{"formula": "P21/c monoclinic phase of HfO₂ with La dopants on 6.25% of cation sites and Ta co-dopants on 6.25%", "case": "clamped to the polar phase's (001) plane at +2% biaxial strain, in its own lowest orientation, one quasi-random Hf28La2Ta2O64 cell", "xc": "r2SCAN+rVV10", "effective coordination number of O": 3.3, "mean bond length of oxygen atoms [Å]": 2.127}
{"formula": "half-reaction [Sn(OH)₃(H₂O)₃]⁺(aq) + 2 e⁻ → [Sn(OH)₃]⁻(aq) + 3 H₂O", "xc": "r2SCAN-D4/SMD//B3LYP-D4 with no outer waters and a literature proton hydration energy", "remark": "the same calculation in ωB97M-V/SMD missed its lab check; the method's mean absolute error on like measurements is 0.26 V", "standard reduction potential E° versus the standard hydrogen electrode [V]": -0.03}
{"formula": "SiBrI* → SiI* + Br* on the Si-terminated Mo₃Si(110) surface", "xc": "optB88-vdW//rev-vdW-DF2", "remark": "the same calculation in rev-vdW-DF2 missed its lab check", "forward barrier Ea,fwd, referenced to the adsorbed reactant [eV]": 0.34}
{"formula": "amorphous SiO₂ with 4.1 OH per 100 Å² of surface", "case": "reaction [C4H10O3P]* + Ru(tmm)(CO)3 → [C4H10O3P]Ru(tmm)(CO)2* + CO (Ru(tmm)(CO)3 = tricarbonyl(trimethylenemethane)ruthenium) at a full inhibitor layer of butylphosphonic acid (bound by BuPO3H2 + OH* → PC4H10O3* + H2O; 3.4 per nm²), less one molecule per cell,, 1.45 nm² cell", "xc": "r2SCAN+rVV10", "remark": "not checked against measurements; an unconfirmed saddle; one patch of a glass that a learned potential made; the slab has a lower form", "energy of the transition state with respect to the separated reactants [eV]": 1.03, "energy barrier with respect to the adsorbed state [eV]": 1.74}
{"formula": "free pair of neutral tungsten and iridium atoms", "case": "lowest electronic state found, relative to the separate atoms", "xc": "scalar-relativistic ωB97M-V", "remark": "not checked against measurements; lacks spin-orbit coupling, which matters here", "interatomic potential energy U(r) at r = 1.8 Å [eV]": -0.784, "interatomic potential energy U(r) at r = 2 Å [eV]": -3.430}
{"formula": "diamond cubic Si", "sg": "Fd-3m", "case": "Ge on Si's site next to interstitial H, charge 0, spin 1/2, about C3v symmetry, nucleus: H with 1 Si at 1.58 Å and 1 Ge at 1.71 Å, part of the defect, 1.71 Å from the atom with the most spin", "xc": "r2SCAN on HSE06 geometries", "remark": "this charge is never the stable one; probably depends on the cell's size", "A_iso(¹H) [MHz]": -42.8, "T(¹H) (A∥ = A_iso + 2T) [MHz]": 9.56, "integrated spin magnetization in the atom's Voronoi volume [electrons]": 0.059}
{"formula": "amorphous indium-zinc oxide (1:5 In:Zn)", "case": "O atom (bonded to 2 In and 2 Zn; 3.27 Å from the defect) at an O vacancy holding one H (charge +1; as H on metal; the missing O was bonded to 3 In; nearest metals In at 2.1 Å, In at 2.2 Å, In at 2.9 Å, In at 3.5 Å and Zn at 3.6 Å)", "xc": "r²SCAN", "remark": "such values missed their lab check; a learned potential made the glass", "¹⁷O quadrupolar coupling constant C_Q [MHz]": 2.08, "EFG asymmetry parameter η": 0.47}
{"formula": "bare Ir(111)", "case": "reaction MoF6 → MoF5* + F* (dissociative adsorption), 1.02 nm² cell", "xc": "RPBE//r2SCAN+rVV10", "remark": "r2SCAN+rVV10 missed its lab check on barriers; a lower path may exist; other bonds change too", "activation energy with respect to the adsorbed reactant [eV]": 0.77, "ETS − E(separated reactants) [eV]": 1.29, "reverse reaction barrier [eV]": 0.17, "overall barrier height, largest energy difference between any state and a later, higher one [eV]": 1.29}
{"formula": "monoclinic ZrO₂", "sg": "No. 14", "case": "Gd substituting for Zr (GdZr)", "xc": "HSE", "remark": "this charge state isn't settled", "distance between Gd and its nearest neighbor O in the +1 charge state [Å]": 2.20, "displacement of Gd from the lattice site in charge state +1 [Å]": 0.18, "distance between Gd and its nearest neighbor O in the -1 charge state [Å]": 2.21, "displacement of Gd from the lattice site in charge state -1 [Å]": 0.05}
{"formula": "bare W(110) surface", "case": "trimethylaluminium adsorbed, 1.13 nm² cell", "xc": "transition-state theory on r2SCAN+rVV10", "Arrhenius activation energy Ea,des for desorption of the intact molecule, T = 250 °C [eV]": 2.24, "log10 of the prefactor of molecular desorption in s⁻¹ at 250 °C": 19.8, "log10(k_des/s⁻¹) for molecular desorption at 150 °C": -6.9, "log10(k_des/s⁻¹) for molecular desorption at 250 °C": -1.7, "log10(k_des/s⁻¹) for molecular desorption at 350 °C": 1.7, "log10(k_des/s⁻¹) for molecular desorption at 450 °C": 4.2}
{"formula": "organosilicate glass (SiCOH) with CH3/Si = 2/3 (Si₂₇C₁₈O₄₅H₅₄ model)", "case": "reaction Si-CH3 + H2S → Si-SH + CH4 of one molecule with one Si-CH3 bond, at one 1.83 Å bond picked for a low transition state, with the attacked Si bonded to 3 O and 1 C, and the leaving C to 3 H and 1 Si at angles of 111°, 111° and 111° to the bond, at the transition state", "xc": "r2SCAN+rVV10", "remark": "the glass is a bond-switching model", "atoms-in-molecules (AIM) charge on the Si undergoing attack [e]": 3.14, "Bader effective charge of the departing C atom [e]": -0.61, "Bader charge on the S atom of the molecule [e]": -0.51, "Bader charge of the transferred hydrogen [e]": 0.15}
{"formula": "gaseous OsO2F2", "case": "name: difluorodioxoosmium", "xc": "PBE0-D3(BJ)//ωB97X-D3(BJ)", "remark": "not checked against measurements", "vertical ionization energy [eV]": 10.82, "adiabatic ionization energy (AIE) [eV]": 10.38, "electron affinity (vertical) [eV]": 2.21, "adiabatic electron affinity (EA_a) [eV]": 2.95, "vertical detachment energy (VDE) of the anion [eV]": 3.99}
{"formula": "gas-phase ion-pair formation e⁻ + TiF4(NCMe) → TiF4⁻ + MeCN⁺ + e⁻", "case": "NCMe: acetonitrile", "xc": "r2SCAN-D4//ωB97X-D3(BJ)", "remark": "not checked against measurements", "Eth (thermochemical, 0 K) [eV]": 11.06}
{"formula": "tBuNH2 adsorbed on TiN(111), with a full layer of NH in the places of the next N", "case": "coverage 1.08 per nm², intact", "xc": "r2SCAN+rVV10", "remark": "an idealized termination", "smallest interatomic distance between non-bonded adsorbate H and surface H atoms [Å]": 1.97}
{"formula": "monoclinic HfO₂", "case": "In substituting for Hf (InHf), charge +1, spin 1, about C1 symmetry, nucleus: Hf with 7 O at 2.04 to 2.20 Å, 2.14 Å from the atom with the most spin", "xc": "PBEsol on HSE06 geometries", "remark": "a lower, rearranged state exists", "integrated spin magnetization in the atom's Voronoi volume [electrons]": -0.012}
{"formula": "amorphous TiO₂ with 4.1 OH per 100 Å² of surface", "case": "reaction O-[C6H11]* + Hf(NMe2)4 → O-Hf(NMe2)3* + [C6H11]NMe2 (Hf(NMe2)4 = tetrakis(dimethylamido)hafnium) at a full inhibitor layer of 3-hexyne (bound by hexyne + H* → C6H11*; 2.7 per nm²), less one molecule per cell,, 1.46 nm² cell", "xc": "HSE06-D3(BJ)//r2SCAN+rVV10", "remark": "not checked against measurements; one patch of a glass that a learned potential made", "energy of the transition state with respect to the separated reactants [eV]": -0.17, "energy barrier with respect to the adsorbed state [eV]": 0.76, "reaction energy from the separated reactants to the adsorbed products [eV]": -2.23, "reaction energy including product desorption, relative to the separated reactants [eV]": -1.52}
{"formula": "gas-phase dissociative ionization e⁻ + Nb(OEt)2 → Nb(OEt) + OEt⁺ (rearranged) + 2 e⁻", "xc": "r2SCAN-D4//ωB97X-D3(BJ)", "remark": "not checked against measurements", "Eth (thermochemical, 0 K) [eV]": 11.35}
{"formula": "gas-phase dissociative ionization e⁻ + CuCl(NCMe) → Cu(NCMe) + Cl⁺ + 2 e⁻", "case": "NCMe: acetonitrile", "xc": "r2SCAN-D4//ωB97X-D3(BJ)", "remark": "not checked against measurements", "Eth (thermochemical, 0 K) [eV]": 18.21}
{"formula": "substitutional Br impurity at a lattice site 4.5 Å beneath the (0001) surface of Ti", "xc": "RPBE on rescaled rev-vdW-DF2 geometries", "remark": "the same calculation in rev-vdW-DF2 missed its lab check on pure metals; magnetic, but relaxed without spin", "substitution energy of Br for Ti (Br referenced to gas-phase HBr minus ½ H₂, Ti to solid Ti) [eV]": 1.45}
{"formula": "beta-Si3N4", "sg": "P63/m", "case": "Mg on Si's site, charge 0, Cs symmetry, local vibrational mode: the highest of 6, mostly of atoms other than the defect's Mg", "xc": "RPBE at r2SCAN's lattice", "remark": "may lie within the host's longitudinal optical band", "harmonic wavenumber ν̃ [cm-1]": 1163}
{"formula": "gaseous BH2F", "case": "name: fluoroborane", "xc": "CCSD(T)//ωB97X-D3(BJ)", "vertical ionization energy [eV]": 12.80, "adiabatic ionization energy (AIE) [eV]": 11.98}
{"formula": "CH₂CHCHC* → CHCHCHC* + H* on Al/Sc-terminated Al₃Sc(111)", "xc": "harmonic transition-state theory on rev-vdW-DF2", "remark": "this method missed its lab check on barriers", "log10 of the forward rate coefficient in s⁻¹ at 200 °C": 5.0, "log10 of the forward rate coefficient in s⁻¹ at 300 °C": 6.4, "log10 of the forward rate coefficient in s⁻¹ at 400 °C": 7.4, "log10 of the reverse rate coefficient in s⁻¹ per surface site at 300 °C, for unit coverages of the reacting species": 2.7}
{"formula": "clean Si(001) 2×1", "case": "reaction AsH3(g) → AsH2* + H* (dissociative adsorption; AsH2 goes to the Si atom and H to the Ge atom) at the two atoms of one dimer (bare Si and bare Ge), 2.36 nm² cell", "xc": "transition-state theory on r2SCAN+rVV10", "remark": "this method missed its lab check on barriers", "common logarithm of the rate constant in s⁻¹ for the adsorbed reactant to cross the barrier at 800 °C": 9.6, "common logarithm of the rate constant in s⁻¹ for the adsorbed reactant to cross the barrier at 1000 °C": 10.1}
{"formula": "amorphous InGaZnO4", "case": "O atom (neighbours Zn at 1.94 Å (which has 4 O), Zn at 1.95 Å (4 O), Zn at 2.06 Å (5 O), In at 2.51 Å (6 O); 3.32 Å from the defect) at an O vacancy (charge 0; the missing O was bonded to 2 In and 2 Zn; nearest metals In at 1.7 Å, Zn at 1.8 Å, In at 2.4 Å, Ga at 3.0 Å and Zn at 3.5 Å)", "xc": "r2SCAN with half a core hole", "remark": "such values missed their lab check; a learned potential made the glass; includes a lasting rearrangement of the glass", "O K-edge XAS onset shift vs. the same atom in the defect-free structure [eV]": -0.63, "change in oxygen K-edge X-ray absorption centroid energy from that of the same atom without the defect [eV]": -0.51}